Formula, Symmetry, Functional, Remark, Result
GaThSbO6, "P312, No. 149", r2SCAN, -, "lattice thermal conductivity along the a axis at 300 K from the Boltzmann transport equation with r2SCAN 9.93 W/m-K; κ_lat,b (300 K, BTE, r2SCAN) 9.93 W/m-K; κ_ph ∥ c (300 K, BTE, r2SCAN) 10.05 W/m-K; phonon mean free path at 50% cumulative lattice thermal conductivity at 300 K (BTE, r2SCAN) 59.3 nm; Tr(κ_L)/3 of the isotopically pure material at 300 K (BTE, r2SCAN functional) 9.99 W/m-K; τ_4ph⁻¹/τ_tot⁻¹ for heat-carrying modes (r2SCAN-BTE, T = 300 K) 2.6 %"
stannite CuZn2GaSe4, -, r2SCAN, -, "lattice thermal conductivity along the a axis at 300 K from the Boltzmann transport equation with r2SCAN 9.13 W/m-K; κ_lat,b (300 K, BTE, r2SCAN) 9.13 W/m-K; κ_ph ∥ c (300 K, BTE, r2SCAN) 9.93 W/m-K; phonon mean free path at 50% cumulative lattice thermal conductivity at 300 K (BTE, r2SCAN) 143.3 nm; Tr(κ_L)/3 of the isotopically pure material at 300 K (BTE, r2SCAN functional) 9.56 W/m-K; τ_4ph⁻¹/τ_tot⁻¹ for heat-carrying modes (r2SCAN-BTE, T = 300 K) 13.2 %"
Rb2Zn5As4, Cmcm, r2SCAN+rVV10, -, "lattice thermal conductivity along the a axis at 300 K from the Boltzmann transport equation with r2SCAN 1.88 W/m-K; κ_lat,b (300 K, BTE, r2SCAN) 1.33 W/m-K; κ_ph ∥ c (300 K, BTE, r2SCAN) 1.86 W/m-K; phonon mean free path at 50% cumulative lattice thermal conductivity at 300 K (BTE, r2SCAN) 27.7 nm; Tr(κ_L)/3 of the isotopically pure material at 300 K (BTE, r2SCAN functional) 1.70 W/m-K; τ_4ph⁻¹/τ_tot⁻¹ for heat-carrying modes (r2SCAN-BTE, T = 300 K) 6.8 %"
Ba2Bi2O5, "P2_1/c, No. 14", r2SCAN, -, "lattice thermal conductivity along the a axis at 300 K from the Boltzmann transport equation with r2SCAN 1.37 W/m-K; κ_lat,b (300 K, BTE, r2SCAN) 1.26 W/m-K; κ_ph ∥ c (300 K, BTE, r2SCAN) 1.36 W/m-K; phonon mean free path at 50% cumulative lattice thermal conductivity at 300 K (BTE, r2SCAN) 5.4 nm; Tr(κ_L)/3 of the isotopically pure material at 300 K (BTE, r2SCAN functional) 1.30 W/m-K; τ_4ph⁻¹/τ_tot⁻¹ for heat-carrying modes (r2SCAN-BTE, T = 300 K) 13.9 %"
Te2O5, P21, r2SCAN+rVV10, -, "lattice thermal conductivity along the a axis at 300 K from the Boltzmann transport equation with r2SCAN 7.93 W/m-K; κ_lat,b (300 K, BTE, r2SCAN) 9.81 W/m-K; κ_ph ∥ c (300 K, BTE, r2SCAN) 3.84 W/m-K; phonon mean free path at 50% cumulative lattice thermal conductivity at 300 K (BTE, r2SCAN) 50.3 nm; Tr(κ_L)/3 of the isotopically pure material at 300 K (BTE, r2SCAN functional) 7.05 W/m-K; τ_4ph⁻¹/τ_tot⁻¹ for heat-carrying modes (r2SCAN-BTE, T = 300 K) 7.8 %"
SrCrReO6, P312, r2SCAN, without scattering by spins, "lattice thermal conductivity along the a axis at 300 K from the Boltzmann transport equation with r2SCAN 5.02 W/m-K; κ_lat,b (300 K, BTE, r2SCAN) 5.02 W/m-K; κ_ph ∥ c (300 K, BTE, r2SCAN) 3.17 W/m-K; Tr(κ_L)/3 of the isotopically pure material at 300 K (BTE, r2SCAN functional) 4.42 W/m-K; max. principal κ_L (300 K, BTE, r2SCAN) 5.02 W/m-K"
Cu2In2SiS6, "Cc, No. 9", r2SCAN, -, "lattice thermal conductivity along the a axis at 300 K from the Boltzmann transport equation with r2SCAN 1.20 W/m-K; κ_lat,b (300 K, BTE, r2SCAN) 1.09 W/m-K; κ_ph ∥ c (300 K, BTE, r2SCAN) 1.23 W/m-K; phonon mean free path at 50% cumulative lattice thermal conductivity at 300 K (BTE, r2SCAN) 54.4 nm; Tr(κ_L)/3 of the isotopically pure material at 300 K (BTE, r2SCAN functional) 1.19 W/m-K; τ_4ph⁻¹/τ_tot⁻¹ for heat-carrying modes (r2SCAN-BTE, T = 300 K) 12.4 %"
CuMg2GaS4, "I-42m, No. 121", r2SCAN, -, "lattice thermal conductivity along the a axis at 300 K from the Boltzmann transport equation with r2SCAN 6.85 W/m-K; κ_lat,b (300 K, BTE, r2SCAN) 6.85 W/m-K; κ_ph ∥ c (300 K, BTE, r2SCAN) 5.88 W/m-K; phonon mean free path at 50% cumulative lattice thermal conductivity at 300 K (BTE, r2SCAN) 109.5 nm; Tr(κ_L)/3 of the isotopically pure material at 300 K (BTE, r2SCAN functional) 6.60 W/m-K; τ_4ph⁻¹/τ_tot⁻¹ for heat-carrying modes (r2SCAN-BTE, T = 300 K) 13.2 %"
digallium trisulfide, "R-3c, No. 167", r2SCAN, -, "lattice thermal conductivity along the a axis at 300 K from the Boltzmann transport equation with r2SCAN 2.40 W/m-K; κ_lat,b (300 K, BTE, r2SCAN) 2.40 W/m-K; κ_ph ∥ c (300 K, BTE, r2SCAN) 3.90 W/m-K; phonon mean free path at 50% cumulative lattice thermal conductivity at 300 K (BTE, r2SCAN) 22.8 nm; Tr(κ_L)/3 of the isotopically pure material at 300 K (BTE, r2SCAN functional) 2.91 W/m-K; τ_4ph⁻¹/τ_tot⁻¹ for heat-carrying modes (r2SCAN-BTE, T = 300 K) 9.6 %"
BaAs2, "Pc, No. 7", r2SCAN+rVV10, -, "lattice thermal conductivity along the a axis at 300 K from the Boltzmann transport equation with r2SCAN 0.66 W/m-K; κ_lat,b (300 K, BTE, r2SCAN) 0.51 W/m-K; κ_ph ∥ c (300 K, BTE, r2SCAN) 0.74 W/m-K; phonon mean free path at 50% cumulative lattice thermal conductivity at 300 K (BTE, r2SCAN) 12.3 nm; Tr(κ_L)/3 of the isotopically pure material at 300 K (BTE, r2SCAN functional) 0.63 W/m-K; τ_4ph⁻¹/τ_tot⁻¹ for heat-carrying modes (r2SCAN-BTE, T = 300 K) 9.7 %"
Ca3Al3N5, "P-1, No. 2", r2SCAN, -, "lattice thermal conductivity along the a axis at 300 K from the Boltzmann transport equation with r2SCAN 6.08 W/m-K; κ_lat,b (300 K, BTE, r2SCAN) 4.93 W/m-K; κ_ph ∥ c (300 K, BTE, r2SCAN) 5.70 W/m-K; phonon mean free path at 50% cumulative lattice thermal conductivity at 300 K (BTE, r2SCAN) 48.0 nm; Tr(κ_L)/3 of the isotopically pure material at 300 K (BTE, r2SCAN functional) 5.42 W/m-K; τ_4ph⁻¹/τ_tot⁻¹ for heat-carrying modes (r2SCAN-BTE, T = 300 K) 10.8 %"
Sr2Hf7O16, "R-3, No. 148", r2SCAN, -, "lattice thermal conductivity along the a axis at 300 K from the Boltzmann transport equation with r2SCAN 5.39 W/m-K; κ_lat,b (300 K, BTE, r2SCAN) 5.39 W/m-K; κ_ph ∥ c (300 K, BTE, r2SCAN) 6.62 W/m-K; phonon mean free path at 50% cumulative lattice thermal conductivity at 300 K (BTE, r2SCAN) 41.8 nm; Tr(κ_L)/3 of the isotopically pure material at 300 K (BTE, r2SCAN functional) 5.80 W/m-K; τ_4ph⁻¹/τ_tot⁻¹ for heat-carrying modes (r2SCAN-BTE, T = 300 K) 5.0 %"
AgMg2InS4, "Cm, No. 8", r2SCAN+rVV10, -, "lattice thermal conductivity along the a axis at 300 K from the Boltzmann transport equation with r2SCAN 1.06 W/m-K; κ_lat,b (300 K, BTE, r2SCAN) 2.36 W/m-K; κ_ph ∥ c (300 K, BTE, r2SCAN) 1.52 W/m-K; phonon mean free path at 50% cumulative lattice thermal conductivity at 300 K (BTE, r2SCAN) 5.5 nm; Tr(κ_L)/3 of the isotopically pure material at 300 K (BTE, r2SCAN functional) 1.63 W/m-K; 4-phonon to total scattering rate ratio τ_4ph⁻¹/τ_tot⁻¹ for heat-carrying modes at 300 K (r2SCAN with dispersion correction) 27.9 %"
ordered Ba0.25Sr0.75O, "Pm-3m, No. 221", r2SCAN, -, "lattice thermal conductivity along the a axis at 300 K from the Boltzmann transport equation with r2SCAN 4.01 W/m-K; κ_lat,b (300 K, BTE, r2SCAN) 4.01 W/m-K; κ_ph ∥ c (300 K, BTE, r2SCAN) 4.01 W/m-K; phonon mean free path at 50% cumulative lattice thermal conductivity at 300 K (BTE, r2SCAN) 22.6 nm; Tr(κ_L)/3 of the isotopically pure material at 300 K (BTE, r2SCAN functional) 4.01 W/m-K; τ_4ph⁻¹/τ_tot⁻¹ for heat-carrying modes (r2SCAN-BTE, T = 300 K) 16.0 %"
BiGa2Se4, "P4/nnc, No. 126", r2SCAN+rVV10, -, "lattice thermal conductivity along the a axis at 300 K from the Boltzmann transport equation with r2SCAN 2.23 W/m-K; κ_lat,b (300 K, BTE, r2SCAN) 2.23 W/m-K; κ_ph ∥ c (300 K, BTE, r2SCAN) 4.73 W/m-K; phonon mean free path at 50% cumulative lattice thermal conductivity at 300 K (BTE, r2SCAN) 57.0 nm; Tr(κ_L)/3 of the isotopically pure material at 300 K (BTE, r2SCAN functional) 3.16 W/m-K; τ_4ph⁻¹/τ_tot⁻¹ for heat-carrying modes (r2SCAN-BTE, T = 300 K) 6.7 %"
NiAuF6, "P-1, No. 2", r2SCAN, without scattering by spins, "lattice thermal conductivity along the a axis at 300 K from the Boltzmann transport equation with r2SCAN 5.52 W/m-K; κ_lat,b (300 K, BTE, r2SCAN) 5.49 W/m-K; κ_ph ∥ c (300 K, BTE, r2SCAN) 7.32 W/m-K; Tr(κ_L)/3 of the isotopically pure material at 300 K (BTE, r2SCAN functional) 5.98 W/m-K; max. principal κ_L (300 K, BTE, r2SCAN) 7.33 W/m-K"
ordered ZnTe0.5S0.5, "Cm, No. 8", r2SCAN, -, "lattice thermal conductivity along the a axis at 300 K from the Boltzmann transport equation with r2SCAN 10.27 W/m-K; κ_lat,b (300 K, BTE, r2SCAN) 12.22 W/m-K; κ_ph ∥ c (300 K, BTE, r2SCAN) 10.41 W/m-K; phonon mean free path at 50% cumulative lattice thermal conductivity at 300 K (BTE, r2SCAN) 164.0 nm; Tr(κ_L)/3 of the isotopically pure material at 300 K (BTE, r2SCAN functional) 11.42 W/m-K; τ_4ph⁻¹/τ_tot⁻¹ for heat-carrying modes (r2SCAN-BTE, T = 300 K) 15.2 %"
hexagonal InGaO3, "P6_3/mmc, No. 194", r2SCAN, -, "lattice thermal conductivity along the a axis at 300 K from the Boltzmann transport equation with r2SCAN 23.91 W/m-K; κ_lat,b (300 K, BTE, r2SCAN) 23.91 W/m-K; κ_ph ∥ c (300 K, BTE, r2SCAN) 22.00 W/m-K; phonon mean free path at 50% cumulative lattice thermal conductivity at 300 K (BTE, r2SCAN) 106.9 nm; Tr(κ_L)/3 of the isotopically pure material at 300 K (BTE, r2SCAN functional) 23.38 W/m-K; τ_4ph⁻¹/τ_tot⁻¹ for heat-carrying modes (r2SCAN-BTE, T = 300 K) 3.8 %"
ZrIrBi, "F-43m, No. 216", r2SCAN, -, "lattice thermal conductivity along the a axis at 300 K from the Boltzmann transport equation with r2SCAN 12.53 W/m-K; κ_lat,b (300 K, BTE, r2SCAN) 12.53 W/m-K; κ_ph ∥ c (300 K, BTE, r2SCAN) 12.53 W/m-K; phonon mean free path at 50% cumulative lattice thermal conductivity at 300 K (BTE, r2SCAN) 71.7 nm; Tr(κ_L)/3 of the isotopically pure material at 300 K (BTE, r2SCAN functional) 12.65 W/m-K; τ_4ph⁻¹/τ_tot⁻¹ for heat-carrying modes (r2SCAN-BTE, T = 300 K) 3.9 %"
ruthenium ditelluride, "Pa-3, No. 205", r2SCAN, -, "lattice thermal conductivity along the a axis at 300 K from the Boltzmann transport equation with r2SCAN 16.97 W/m-K; κ_lat,b (300 K, BTE, r2SCAN) 16.97 W/m-K; κ_ph ∥ c (300 K, BTE, r2SCAN) 16.97 W/m-K; phonon mean free path at 50% cumulative lattice thermal conductivity at 300 K (BTE, r2SCAN) 58.7 nm; Tr(κ_L)/3 of the isotopically pure material at 300 K (BTE, r2SCAN functional) 19.30 W/m-K; τ_4ph⁻¹/τ_tot⁻¹ for heat-carrying modes (r2SCAN-BTE, T = 300 K) 5.0 %"
Cu2CdSnSeS3, "Cm, No. 8", r2SCAN, -, "lattice thermal conductivity along the a axis at 300 K from the Boltzmann transport equation with r2SCAN 5.80 W/m-K; κ_lat,b (300 K, BTE, r2SCAN) 5.00 W/m-K; κ_ph ∥ c (300 K, BTE, r2SCAN) 5.08 W/m-K; phonon mean free path at 50% cumulative lattice thermal conductivity at 300 K (BTE, r2SCAN) 166.5 nm; Tr(κ_L)/3 of the isotopically pure material at 300 K (BTE, r2SCAN functional) 5.22 W/m-K; τ_4ph⁻¹/τ_tot⁻¹ for heat-carrying modes (r2SCAN-BTE, T = 300 K) 19.2 %"
chalcopyrite cadmium silicon diarsenide, -, r2SCAN+rVV10, -, "lattice thermal conductivity along the a axis at 300 K from the Boltzmann transport equation with r2SCAN 7.70 W/m-K; κ_lat,b (300 K, BTE, r2SCAN) 7.70 W/m-K; κ_ph ∥ c (300 K, BTE, r2SCAN) 6.83 W/m-K; phonon mean free path at 50% cumulative lattice thermal conductivity at 300 K (BTE, r2SCAN) 197.6 nm; Tr(κ_L)/3 of the isotopically pure material at 300 K (BTE, r2SCAN functional) 7.52 W/m-K; τ_4ph⁻¹/τ_tot⁻¹ for heat-carrying modes (r2SCAN-BTE, T = 300 K) 15.7 %"
BaVTeO6, "P-31c, No. 163", r2SCAN, without scattering by spins, "lattice thermal conductivity along the a axis at 300 K from the Boltzmann transport equation with r2SCAN 4.50 W/m-K; κ_lat,b (300 K, BTE, r2SCAN) 4.50 W/m-K; κ_ph ∥ c (300 K, BTE, r2SCAN) 2.61 W/m-K; Tr(κ_L)/3 of the isotopically pure material at 300 K (BTE, r2SCAN functional) 3.89 W/m-K; max. principal κ_L (300 K, BTE, r2SCAN) 4.50 W/m-K"
Al6C3N2, "R-3m, No. 166", r2SCAN, without scattering by electrons, "lattice thermal conductivity along the a axis at 300 K from the Boltzmann transport equation with r2SCAN 44.75 W/m-K; κ_lat,b (300 K, BTE, r2SCAN) 44.75 W/m-K; κ_ph ∥ c (300 K, BTE, r2SCAN) 27.32 W/m-K; Tr(κ_L)/3 of the isotopically pure material at 300 K (BTE, r2SCAN functional) 39.00 W/m-K; max. principal κ_L (300 K, BTE, r2SCAN) 44.75 W/m-K"